DFT results

(111)-oriented triclinic ErBO₃ surface (space group P1̄) by r²SCAN (remark: 4f levels left out) -> ionization potential 6.56 eV
(110)-oriented cubic YOF surface (space group F4̄3m) by r²SCAN -> ionization potential 5.59 eV
(303̄1)-oriented trigonal Ga₃ScS₆ surface (space group P3̄1c) by r²SCAN -> ionization potential 6.84 eV
RbLiHgTe2 (space group Pnma), (001) surface by r2SCAN+rVV10 -> ionization potential 4.79 eV
KNaAuSb (space group Pmmn), (010) surface by r2SCAN+rVV10 -> ionization potential 2.47 eV
(100)-oriented cubic TlF surface (space group Fm3̄m) by r2SCAN+rVV10 -> ionization potential 5.90 eV
(131)-oriented monoclinic Ga₂TlRbTe₃ surface (space group C2/m) by r2SCAN+rVV10 -> ionization potential 4.29 eV
(112)-oriented triclinic GaMn₂Na₅F₁₂ surface (space group P1̄) by r2SCAN+U -> ionization potential 5.03 eV